Calculated properties

SevenNet-l3i5+D3(BJ) (machine-learned potential) gives Ge5SnN8 [I-4] an average volume per atom of 12.0 Å³ per atom.